{"formula": "Sb4As2Se3", "sg": "#12", "xc": "r2SCAN+rVV10", "C11 [GPa]": 44.9, "C12 [GPa]": 30.5, "C13 [GPa]": 26.0, "C22 [GPa]": 95.7, "C23 [GPa]": 11.6, "C33 [GPa]": 82.8}
{"formula": "MgTaF6", "sg": "#2", "xc": "r2SCAN meta-GGA", "C44 [GPa]": 46.4, "C55 [GPa]": 30.7, "C66 [GPa]": 34.7, "C14 [GPa]": -17.7, "C15 [GPa]": -4.2, "C16 [GPa]": 4.1}
{"formula": "ScNi9Al2", "sg": "#123", "xc": "r2SCAN meta-GGA", "C11 [GPa]": 267, "C12 [GPa]": 140, "C13 [GPa]": 154, "C33 [GPa]": 253, "C44 [GPa]": 133, "C66 [GPa]": 126}
{"formula": "PdAu2Sn2Sb2", "sg": "#12", "xc": "r2SCAN meta-GGA", "C11 [GPa]": 131, "C12 [GPa]": 61.4, "C13 [GPa]": 60.7, "C22 [GPa]": 117, "C23 [GPa]": 79.0, "C33 [GPa]": 124}
{"formula": "MnRhPd6", "sg": "#12", "xc": "r2SCAN meta-GGA", "C46 [GPa]": -1.1}
{"formula": "Ag3F5", "sg": "#12", "xc": "r2SCAN meta-GGA", "C11 [GPa]": 112, "C12 [GPa]": 61.7, "C13 [GPa]": 55.9, "C22 [GPa]": 87.5, "C23 [GPa]": 50.1, "C33 [GPa]": 77.9}
{"formula": "SrPd5Si2", "sg": "Immm", "xc": "r2SCAN meta-GGA", "C11 [GPa]": 160, "C12 [GPa]": 89.8, "C13 [GPa]": 83.8, "C22 [GPa]": 226, "C23 [GPa]": 86.6, "C33 [GPa]": 149}
{"formula": "Ba3CaGe2O6", "sg": "#164", "xc": "r2SCAN meta-GGA", "C11 [GPa]": 144, "C12 [GPa]": 46.5, "C13 [GPa]": 38.4, "C33 [GPa]": 134, "C44 [GPa]": 37.3, "C14 [GPa]": -6.7}